Q: What does r²SCAN give for a neutral vacant Ga site in ZnGaBi (space group No. 216) (24 atoms per supercell, pure elements as reference) (remark: doubtful)?
A: The ΔE$_{f}$ is -0.09 eV.

Task: estimate the HSE result for Pd$_{3}$AgSe$_{6}$ (space group No. 146) (remark: doubtful).
Answer: mean density of states in a window of roughly ±0.4 eV centred on E$_{F}$ 0.333 states/eV per atom

Q: What does r²SCAN give for a neutral H interstitial in TiV5Sb2 (space group P-4m2) (32-atom cell, from the pure elements)?
A: The ΔE$_{f}$ is -0.53 eV.

Q: What does HSE give for substitutional Nb on the Al site in A15 Mo$_{3}$Al (substitution level 1/8)?
A: The mean density of states in a window of roughly ±0.4 eV centred on E$_{F}$ is 0.372 states/eV per atom.

Q: What does LDA give for thortveitite-type Mn$_{2}$As$_{2}$O$_{7}$ (remark: not the ground state)?
A: The largest atomic spin magnetic moment is 4.735 μ_B.

Task: estimate the PET-OMat-S (machine-learned potential) result for a (110) slab of FeCo$_{2}$Ni (space group No. 99) (slab thickness = 5.2 Å).
Answer: E$_{surf}$ 2.54 J m-2

Q: What does GGA-PBEsol give for a neutral vacant N site (site 1 of 2) in Sc$_{2}$Hf$_{3}$NbN$_{6}$ (space group No. 12) (36 atoms per supercell, pure elements as reference)?
A: The ΔE$_{f}$ is 3.62 eV.

Task: estimate the GGA-PBEsol result for Mn3Co2 (space group C2/c).
Answer: mean density of states in a window of roughly ±0.2 eV centred on E$_{F}$ 1.351 states/eV per atom, arithmetic mean of the Voigt and Reuss shear moduli 167.5 GPa, Young's modulus (Voigt–Reuss–Hill average) 425.6 GPa, Poisson's ratio (Hill) 0.271, longitudinal wave velocity of the polycrystalline aggregate 7.561 km/s and shear sound speed (polycrystalline) 4.240 km/s

Q: What does r2SCAN+SOC give for Au2CuSn3 (space group Cmcm) (remark: doubtful: it includes the strain energy of another functional's geometry)?
A: The ΔH$_{f}$ is -0.07 eV atom⁻¹.

Task: estimate the r²SCAN result for a neutral Rh-on-Cu antisite defect in Rh$_{2}$CuSi (space group No. 123) (32 atoms per supercell, pure elements as reference).
Answer: ΔE$_{f}$ 1.24 eV

Task: estimate the MACE-MPA-0 (machine-learned potential) result for a (010) slab of TiMoTaC$_{3}$ (space group No. 12) (slab thickness = 13.9 Å).
Answer: E$_{surf}$ 2.97 J m-2

Task: estimate the GGA-PBEsol result for a (010) slab of VMo$_{3}$ (space group No. 71) (slab thickness = 4.4 Å).
Answer: mean density of states in a window of roughly ±0.2 eV centred on E$_{F}$ 1.325 states/eV per atom

Task: estimate the HSE result for a (10$\bar{1}$0) slab of Sc$_{2}$Rh$_{3}$Ga (space group No. 164) (slab thickness = 11.4 Å).
Answer: calculated bandgap energy 0.00 eV

Task: estimate the HSE result for substitutional Be on the Mg site (next to 4 Se) in Mg$_{2}$Zn$_{3}$SSe$_{4}$ (space group No. 44) (substitution level 1/10).
Answer: a 4.033 Å, b-axis length 4.044 Å, cell parameter along the c axis 28.56 Å, average distance from the impurity site to the 4 nearest atoms 2.274 Å and per-atom volume change ΔV/V$_{0}$ -1.693 %

Task: estimate the HSE result for a neutral vacant Au site in Ba$_{2}$AgAuSb$_{2}$ (space group No. 187) (24-atom simulation cell).
Answer: mean density of states in a window of roughly ±0.4 eV centred on E$_{F}$ 0.171 states/eV per atom

Task: estimate the r²SCAN result for a (110) slab of Ir$_{4}$PtAl$_{5}$ (space group No. 123) (slab thickness = 8.3 Å).
Answer: avg. NN distance r$_{NN}$ 2.561 Å, slab thickness between the outermost nuclei 6.530 Å and smallest interatomic separation 2.519 Å

Task: estimate the r²SCAN result for Ga substituting for Si (site 2 of 2) in Ti5Si4 (space group P41212) (1 in 16).
Answer: mean density of states in a window of roughly ±0.4 eV centred on E$_{F}$ 0.618 states/eV per atom

Q: What does MACE-MPA-0 (machine-learned potential) give for a (110) slab of RuIr$_{4}$ (space group No. 87) (slab thickness = 12.8 Å)?
A: The E$_{surf}$ is 3.11 J m-2.

Task: estimate the HSE result for the (10-10) surface of Ga5AlN3As3 (space group P31m) (5.3 Å film).
Answer: electron affinity (EA) 4.00 eV

Task: estimate the rVV10 result for NbMoS$_{3}$Se (space group No. 6).
Answer: lowest Γ-point phonon frequency excluding acoustic modes (imaginary reported as negative) 129.2 cm-1

Task: estimate the BEEF-vdW result for the (100) surface of Fe2Ir (space group C2/m) (12.5 Å film).
Answer: calculated bandgap energy 0.00 eV

Q: What does HSE give for substitutional Ge on the C site in Si$_{11}$C (space group No. 156) (substitution level 1/4) (remark: doubtful: it includes the strain energy of another functional's geometry)?
A: The ΔE$_{sub}$ is -2.70 eV.

Q: What does HSE give for a neutral vacant Cs site in CsGdS$_{2}$ (space group No. 194) (32-atom simulation cell) (remark: doubtful: the k-mesh, or the interpolation on it, may be too coarse)?
A: The calculated largest spacing between adjacent energy levels near the Fermi level is 2.747 eV.

Task: estimate the r²SCAN result for a (100) slab of Pd$_{5}$Zn$_{2}$Si (space group No. 55) (slab thickness = 13.4 Å).
Answer: E$_{surf}$ 1.44 J m-2